1. m-phase Hf0.5Zr0.5O2 (P21/c) containing lanthanum at 12.5% and niobium at 12.5% of all cations, 0 GPa, Hf12Zr12La4Nb4O64 quasirandom supercell, single configuration: r²SCAN+rVV10 CN_eff(Nb) 5.8, mean interatomic distance from Nb to its bonded neighbors 2.018 Å, CN_eff(O) 3.2, mean interatomic distance from O to its bonded neighbors 2.132 Å
2. tetragonal (P42/nmc) Hf0.5Zr0.5O2 with Nb on 6.25% of the cation sites and N on 3.12% of the anion sites, stress-free, one quasi-random Hf15Zr15Nb2O62N2 cell: r²SCAN+rVV10 CN_eff(Nb) 4.4, mean interatomic distance from Nb to its bonded neighbors 1.945 Å, CN_eff(Hf) 6.5, mean interatomic distance from Hf to its bonded neighbors 2.134 Å, CN_eff(Zr) 6.7, mean interatomic distance from Zr to its bonded neighbors 2.154 Å
3. tetragonal (P42/nmc) HfO2 with Nb on 12.5% of the cation sites and N on 6.25% of the anion sites, stress-free, one quasi-random Hf28Nb4O60N4 cell: r²SCAN+rVV10 (remark: the tetragonal cell is distorted, and is tetragonal only on average) CN_eff(Nb) 4.6, mean interatomic distance from Nb to its bonded neighbors 1.962 Å, CN_eff(Hf) 6.6, mean interatomic distance from Hf to its bonded neighbors 2.135 Å, CN_eff(O) 3.2, mean interatomic distance from O to its bonded neighbors 2.119 Å
4. perovskite modification of KNbO3, (001) epitaxial film at a biaxial misfit strain of -3%, P4mm phase: r²SCAN+rVV10 (remark: not checked against measurements) CN_eff(Nb) 5.1, max. Nb displacement from ideal site 0.25 Å, max. O displacement from ideal site 0.01 Å